Computed values

r2SCAN run on Zr5Tl2C3 (space group R-3m) finished: average volume per atom = 17 A^3/atom
r²SCAN+rVV10 run on Ca2Pd3Ge (space group R-3m) finished: modulus of rigidity = 39 GPa, tensile modulus = 103 GPa
r2SCAN run on NaSmO2 (space group R-3m) finished: modulus of rigidity = 50 GPa, tensile modulus = 125 GPa
the study of doping limits (r²SCAN+rVV10, against HSE06's band edges) run on BiInSeS2 (space group Pnma) finished: n-type Fermi-level pinning position below the conduction band edge = -0.10 eV
derived from HSE06, and from the study of self-trapping (r²SCAN+rVV10, with the carrier's self-interaction removed), with any spin-orbit correction run on Ga(NO2)(NO3)4 (space group C2) finished: theoretical band gap (including any spin-orbit correction) minus the self-trapped hole level depth = 1.41 eV
r2SCAN run on Cu2ZnSiTe2S2 (space group C2) finished: incompressibility = 69 GPa
r2SCAN run on Mg3SeS2 (space group P-3m1) finished: modulus of rigidity = 53 GPa, tensile modulus = 129 GPa
r2SCAN run on pyrite-type zinc diselenide finished: formation energy = -0.4 eV atom⁻¹
HSE06 run on PdZrF6 (space group R-3) finished: theoretical band gap = 4.3 eV
the study of adsorption in HSE06+D4 (starting from r²SCAN+rVV10's structures) run on TlUF6 (100) surface (space group Fm-3m) finished: HSE06-D4 adsorption energy of CO = -0.21 eV
HSE06+D3 run on SrGa2As2O7 (space group R32) finished: magnetic moment per atom = 0.0 μB/atom
r2SCAN run on La6Ir3Ga (space group P21/m) finished: modulus of rigidity = 15 GPa, tensile modulus = 42 GPa